| Formula | Space group | Theory | Remark | Alloy formation enthalpy from the Cmcm parent compounds Ti2ZnN and Ti2CoN [meV/atom] |
|---|---|---|---|---|
| titanium zinc cobalt nitride Ti4ZnCoN2 | #38 | DFT-PBEsol | doubtful: the cell and its end members may not have kept one structure | -6.700 |